Calculated properties

compound & system & functional & remark & result \\
\hline
single Si_Ti antisite 5.1 Å beneath the mixed Si/Ti-terminated (210) surface of TiSi & axes b < c < a & rev-vdW-DF2 & this method missed its lab check on pure metals & substitution energy of Si for Ti relative to bulk Si and bulk Ti 3.88 eV \\
Rh in place of one Cu atom 1.8 Å below the Cu(100) surface & - & BEEF-vdW on rescaled rev-vdW-DF2 geometries & the same calculation in rev-vdW-DF2 missed its lab check on pure metals & substitution energy of Rh for Cu relative to bulk Rh and bulk Cu -0.02 eV; impurity segregation energy, E(this site) − E(same site type 5.4 Å deep) 0.07 eV \\
Zn in place of one Ti atom 4.6 Å below the Si/Ti-terminated C54-TiSi2(131) surface & axes a < b < c & RPBE on rescaled rev-vdW-DF2 geometries & the same calculation in rev-vdW-DF2 missed its lab check on pure metals & substitution energy of Zn for Ti relative to bulk Zn and bulk Ti 3.01 eV \\
Zr in place of one Ta atom 0.6 Å below the N-terminated ε-TaN(10-11) surface & - & r²SCAN+rVV10 on rescaled rev-vdW-DF2 geometries & the same calculation in rev-vdW-DF2 missed its lab check on pure metals & substitution energy of Zr for Ta relative to bulk Zr and bulk Ta -1.58 eV; impurity segregation energy, E(this site) − E(same site type 3.7 Å deep) -0.43 eV \\